## cubic yttrium sesquioxide, complex formed by an O monovacancy and N incorporated on the O sublattice, charge +2, spin 1/2, about C1 symmetry, nucleus: O with 4 Y at 2.22 to 2.42 Å, 4.16 Å from the atom with the most spin
r²SCAN on HSE06 geometries results
remark: in a test radical the isotropic part was over 25% off the all-electron value
isotropic ¹⁷O hyperfine coupling a: -4.79 MHz
axial ¹⁷O hyperfine coupling b (A∥ = a + 2b): -3.14 MHz

## amorphous gallium zinc oxide with an atomic Ga:Zn ratio of 5:1, Ga atom (bonded to 4 O; 3.98 Å from the defect) at interstitial H (charge -1; as a hydroxyl; nearest metals Zn at 2.3 Å, Ga at 2.3 Å, Ga at 2.4 Å, Ga at 2.7 Å and Ga at 3.0 Å)
LAK on r²SCAN geometries results
remark: such values missed their lab check; a learned potential made the glass; metals trap two of the electrons; includes a lasting rearrangement of the glass
quadrupole coupling C_Q of ⁷¹Ga: -18.8 MHz

## parallel bilayer of GaSe-type InS in AbbA BccB stacking, stacking order: bottom → top, anions: uppercase
r²SCAN+rVV10 results
remark: not checked against measurements
valence band maximum relative to the vacuum above (at 0.18 of the way from Γ to K): -6.376 eV
share of the valence band maximum on layer 1 from the bottom: 52 %
share of the valence band maximum on layer 2 from the bottom: 48 %
conduction band minimum relative to the vacuum above (at Γ): -4.517 eV
share of the conduction band minimum on layer 1 from the bottom: 47 %
share of the conduction band minimum on layer 2 from the bottom: 53 %

## polar orthorhombic (Pca21) Hf0.5Zr0.5O2 with Ba on 3.12% of the cation sites and compensating vacancies on 1.56% of the O sites, (001) film at -3% biaxial strain, one quasi-random Zr16Hf15BaO63 cell, uniform polarization reversal with the polar and spacer layers swapping roles
DFT (PBEsol) results
remark: not checked against measurements
switching barrier: 77.4 meV per formula unit
energy of the reversed state relative to the start, with the dopants left in place: 39.4 meV per formula unit
spontaneous polarization (half the charge switched along c): 58.7 μC/cm²

## HfC (hafnium(IV) carbide) (space group Fm-3m, No. 225), V_C–B complex, B adjacent to 6 Hf
RPBE on rescaled r²SCAN geometries results
remark: not checked against measurements
binding energy of interstitial B to the vacancy (positive if they attract, without zero-point energy): 2.68 eV
binding energy of interstitial B to the vacancy (positive if they attract, with zero-point energy from r2SCAN): 2.69 eV

## HfH(NH)F on the mixed hafnium/nitrogen-terminated HfN (100) surface
rev-vdW-DF2 results
shortest bond from adsorbate Hf to surface N: 2.27 Å
shortest bond from adsorbate Hf to surface Hf: 3.14 Å
shortest bond from adsorbate H to surface Hf: 2.02 Å
shortest bond from adsorbate N to surface Hf: 2.10 Å
Hf-F bond length within the adsorbate: 1.93 Å
Hf-H bond length within the adsorbate: 1.96 Å

## rock-salt PbSe (space group Fm-3m), interstitial F, with the pure elements as reservoirs
r²SCAN+rVV10 with HSE06 band edges results
remark: a lower state may be missing; not checked against measurements
formation energy with Fermi level in mid gap: -2.66 eV
most stable charge with Fermi level in mid gap: -1 e

## Ge(100)-p(2×2) (clean, buckled dimers), surface Ge atom (bonded to 3 Ge, and to C of the adsorbate; 0.4 Å below the adsorbate-free surface's top heavy atom) beside the adsorbed product of the step AlMe2(OiPr) → AlMe(OiPr)* + Me*, surface concentration Γ = 0.78 nm⁻²
r²SCAN ΔSCF on r²SCAN+rVV10 geometries results
remark: its lab check passed, but had no case like this; a 3p hole stands in for the 3d one; the product may have lower forms
core-level Ge 3d5/2 binding energy (from the vacuum level of the adsorbate-free surface, calibrated to one measured line): 33.81 eV
core-level Ge 3d5/2 binding-energy shift (relative to the substrate's own line): 0.01 eV
initial-state part of the Ge 3d5/2 shift (relative to the substrate's own line): -0.16 eV
final-state (screening) part of the Ge 3d5/2 shift (relative to the substrate's own line): 0.17 eV

## W(110) surface carrying 14.2 adsorbed bromine atoms per nm², with no termination before adsorption, 0.85 nm² surface cell
r²SCAN+rVV10 results
remark: a rebuilt layer, which a real surface needn't reach; this method missed its lab check on level shifts
work function: 5.33 eV
change in work function from the unmodified surface: 0.40 eV

## Ge vacancy with added 3 H near the interface of pseudomorphic Si0.5Ge0.5 on Si(001), located in Si0.5Ge0.5, interface 1 at a distance of 3.5 Å
r2SCAN meta-GGA results
remark: one site in one model; not checked against measurements
passivation reaction energy (negative if exothermic) exchanging atoms with H2 molecules (Fermi level at mid-gap of Si0.5Ge0.5): -1.33 eV

## bilayer of GaSe-type GaInSe2 (Se-Ga-In-Se from the bottom) on ZrSe2 in AbC AbbA stacking, anion positions in capital letters, lowest plane first, strained to remove the lattice mismatch
HSE06-D3(BJ) on r²SCAN+rVV10 geometries results
remark: not checked against measurements
electrostatic potential step (vacuum above minus below): -275.5 mV

## PH3 on the (111) face of fluorinated bixbyite In2O3 with 10.1 F/nm², 0.56 intact molecules per nm²
rev-vdW-DF2//r²SCAN+rVV10 results
remark: not checked against measurements; electrons probably enter the slab's conduction band, so it's sensitive to the cell and method; a lower structure may have been missed; one of several forms of this termination
adsorption energy (negative if bound): -0.93 eV

## RuF3 adsorbed on Al/Ru-terminated RuAl(110)
optB88-vdW//rev-vdW-DF2 results
remark: the same calculation in rev-vdW-DF2 missed its lab check
adsorption energy (negative if bound): -5.39 eV
formation energy (against Ru(s), HF(g) and H2(g)): -1.29 eV

## amorphous mixed oxide of indium, gallium and zinc in the atomic proportions 10:1:1, O atom (of a hydroxyl; neighbours In at 2.17 Å (which has 6 O), Ga at 2.28 Å (6 O), In at 2.35 Å (5 O); H at 0.979 Å; 0.98 Å from the defect) at interstitial H (charge -1; as a hydroxyl; nearest metals In at 2.5 Å, In at 2.7 Å, In at 2.8 Å, Ga at 2.8 Å and Ga at 2.9 Å)
LAK on r²SCAN geometries results
remark: such values missed their lab check; a learned potential made the glass; it may ionize in a larger cell; metals trap two of the electrons, and in HSE06 such forms are almost never as stable as charge +1
quadrupole coupling C_Q of ¹⁷O: -5.77 MHz
field-gradient asymmetry η: 0.68

## clean (001)-oriented monoclinic HfO2 surface, Cl atom (in Cl4Ta; bonded to Ta, and to Hf of the surface; one of 2 alike) of reacted TaCl5 (split into Cl4Ta (on Hf and O) and Cl (on Hf)), surface concentration Γ = 0.95 nm⁻²
PBEsol ΔSCF on r²SCAN+rVV10 geometries results
remark: its lab check passed, but had no case like this; the surface is metastable, as it has a lower form; other products may be lower
core-level Cl 2p3/2 binding energy (from the vacuum level of the adsorbate-free surface, calibrated to one measured line): 204.65 eV

## a shorted capacitor of polar (Pca21) Hf0.5Zr0.5O2 (001) between Mo(110) electrodes, 8 cation planes thick, ordered alloy, bcc Mo strained to fit the film, single domain, polarization counted from cubic fluorite, with Sn in place of all the outermost cations at its top interface, polarized away from the top interface, at the interface that the polarization points toward
r²SCAN+rVV10 results
remark: not checked against measurements; an interface reacted; the film reconstructed here
areal density of contacts from the film's O to the electrode's Mo: 11.4 per nm²
shortest length of contacts from the film's O to the electrode's Mo: 2.10 Å
mean length of contacts from the film's O to the electrode's Mo: 2.17 Å
areal density of contacts from the film's Hf to the electrode's Mo: 13.9 per nm²
shortest length of contacts from the film's Hf to the electrode's Mo: 2.80 Å
mean length of contacts from the film's Hf to the electrode's Mo: 3.32 Å

## AlN (aluminium nitride), complex formed by a H interstitial and Be incorporated on the Al sublattice, spin-polarized, total moment 1 μB at charge state -1 and 0 μB at charge state -2
r²SCAN + one-dimensional multiphonon theory with HSE06 coupling results
remark: one charge is never the lowest (negative U); the pair isn't bound at some charges; such values missed their lab check badly, and real capture can be far faster
direct multiphonon capture cross-section at 300 K (electron capture at charge -1): 5e-18 cm²

## superlattice of alternating rutile TiO2 and GeO2 layers in the (101) orientation, 3 then 1 cation planes per repeat, cell relaxed to zero stress and then held fixed, P21/c symmetry, axes referred to ideal rutile, one domain, 0 K
DFT (PBEsol) results
remark: the same calculation in r2SCAN+rVV10 missed its lab check; undoped rutile TiO2 comes out much too soft
permittivity between fields of ±1 MV/cm (normal to the layers): 60.7
polarization induced by 1 MV/cm (normal to the layers): 5.28 μC/cm²
energy density stored at 1 MV/cm (normal to the layers): 2.63 J/cm³

## amorphous mixed oxide of indium, gallium and zinc in the atomic proportions 3:1:1, O atom (bonded to 4 In; 3.17 Å from the defect) at an O vacancy (charge +2; the missing O was bonded to 2 In and 1 Ga; nearest metals Ga at 2.1 Å, In at 2.2 Å, In at 2.3 Å, In at 3.1 Å and Zn at 3.4 Å)
HSE06 on r²SCAN geometries results
remark: such values missed their lab check; a learned potential made the glass
quadrupole coupling C_Q of ¹⁷O: 1.80 MHz

## Mo_Ge-doped rutile-type GeO2 (P42/mnm) at 6.25% Ge-site occupancy (2.2×10^21 cm^-3), without spin-orbit coupling, periodic arrangement of neutral dopant atoms, undoped bulk r2SCAN cell dimensions
LAK on r²SCAN geometries results
remark: not checked against measurements
calculated band gap of the undoped host: 2.866 eV

## Sc2O3 in the amorphous state, one H2 molecule, at one cell's bottleneck, in a ring of 4 Sc and 4 O atoms, centred 1.4 Å from the nearest atom of the undisturbed glass, closest contact H to O 1.59 Å
PBE0-D3(BJ) on r²SCAN+rVV10 geometries results
remark: not checked against measurements; a learned potential made the glass; bonds of the glass change; for the intact gas, which may also react with the glass; a lower path may be missing
barrier to permeation (highest point of the easiest path through the glass, relative to the free gas): 2.00 eV
barrier to diffusion (highest point of the easiest path through the glass, relative to the lowest site): 1.88 eV

## rutile SnO2 (space group P42/mnm), Ca migration by the interstitial mechanism, path: the lowest for long-range travel along one line, charge +2
r2SCAN meta-GGA results
remark: not checked against measurements
migration barrier at a hydrostatic volume change of -1.5%: 0.200 eV
migration barrier at a hydrostatic volume change of +1.5%: 0.197 eV
migration barrier at -2% biaxial strain in the (001) plane: 0.270 eV
migration barrier at +2% biaxial strain in the (001) plane: 0.132 eV
migration barrier at -1% strain under uniaxial stress along [100] in the most favourable orientation: 0.255 eV
migration barrier at +1% strain under uniaxial stress along [100] in the most favourable orientation: 0.242 eV

## diamond(100)-(2×1), with one H on each dimer atom, after adsorbing 1.0 O per nm², reaction 1/2 O2(g) → O(surface), 1.01 nm² surface cell
RPBE//r²SCAN+rVV10 results
remark: r2SCAN+rVV10 missed its lab check on metals; a rebuilt layer, which a real surface needn't reach
mean reaction energy (from zero up to this coverage): -1.10 eV

## amorphous Ga-Zn oxide (Ga:Zn = 1:1), Ga atom (bonded to 5 O; 3.98 Å from the defect) at an O vacancy (charge 0; the missing O was bonded to 1 Ga and 3 Zn; nearest metals Zn at 1.5 Å, Zn at 1.6 Å, Zn at 1.9 Å, Ga at 1.9 Å and Zn at 3.7 Å)
r2SCAN meta-GGA results
remark: not checked against measurements; a learned potential made the glass; with the core hole its sign may differ
initial-state Ga 1s binding-energy shift (relative to its element's mean in the defect-free film): -0.28 eV
initial-state Ga 1s binding-energy shift (relative to the same atom without the defect): 0.06 eV

## gas-phase oxygen transfer Rh(C2H4)2(acac) + N2O → RhO(C2H4)2(acac) + N2, acac: acetylacetonate
ωB97X-D3(BJ) results
remark: spin-contaminated
activation entropy at 298 K and 1 bar (from separated reactants, singlet path): -136.5 J/(mol K)
zero-point contribution to the activation enthalpy (from separated reactants, singlet path): -7.2 kJ/mol

## zinc-blende ZnS (space group F-43m, No. 216), complex formed by a S monovacancy and Na incorporated on the Zn sublattice, charge +1, atom: Zn with 3 S at 2.24 to 2.25 Å, 3.0 Å from the defect
HSE06 ΔSCF on r²SCAN geometries results
remark: such values missed their lab check, which had only other elements
core-level Zn 2p binding-energy shift (relative to the perfect crystal): 1.17 eV

## CH2C(O)CHCC on the Al-terminated (100) surface of NiAl
rev-vdW-DF2 results
remark: this method missed its lab check
formation energy (against CH4(g), H2O(g) and H2(g)): 4.13 eV

## Rh(100) surface carrying 13.9 adsorbed nitrogen atoms per nm², with no termination before adsorption, reaction 1/2 N2(g) → N(surface), 1.15 nm² surface cell
r²SCAN+rVV10 results
remark: this method missed its lab check; a rebuilt layer, which a real surface needn't reach; its electronic state is in doubt; r2SCAN+rVV10's magnetism here may be an artefact
mean reaction energy (from zero up to this coverage): 0.04 eV
mean reaction energy (from 10.5 per nm² up to this coverage): 0.73 eV

## aqueous oxidation of the Si-P bond of SiH2(OH)-PH2 (a cluster model of phosphorus-doped silicon) by H2O2 with HCl, 3 further explicit waters, etchant at 1 mol/L, its parts already together, a second alternative to the lowest path found, multistep oxidation
LC-ωPBE-D3(BJ)/SMD//B3LYP-D4 results
remark: this method missed its lab check
Gibbs energy barrier at 25 °C (largest rise from the reactants or any minimum reached first): 120.0 kJ/mol

## a single W adatom at an A step (with a square microfacet) of Os(0001)
RPBE results
remark: the same calculation in r2SCAN+rVV10 missed its lab check on barriers
hopping barrier on the upper terrace: 0.718 eV
hopping barrier along the step's foot: 1.465 eV
barrier for descending the step by a hop, from its upper edge: 1.223 eV
Ehrlich-Schwoebel barrier by a hop (descent saddle less terrace saddle): 0.477 eV
barrier for descending the step by exchange, from its upper edge: 0.985 eV
Ehrlich-Schwoebel barrier by exchange (descent saddle less terrace saddle): 0.239 eV

## Ga vacancy near the pseudomorphic Al0.5Ga0.5N/GaN(0001) interface, interface 1 between Ga-polar GaN (0001) and Al0.5Ga0.5N, 1.0 Å into the GaN, site with 4 N bonds, εF at VBM of GaN, α-Ga reference
HISS results
remark: one site in one model; the defect moves or rebonds away from this site; a hybrid's energy for a metal is a doubtful reference; not checked against measurements
formation energy (charge +2): 6.42 eV

## diffusion of the W vacancy along the (103)[010] symmetric tilt grain boundary in C11b WSi2
DFT (PBEsol) results
remark: not checked against measurements
migration barrier (along [010]): 4.31 eV
migration barrier (along [-301]): 6.87 eV
migration barrier in the easiest direction minus the bulk's: -1.72 eV
migration barrier in the easiest direction minus the bulk's, plus the segregation energy: -2.54 eV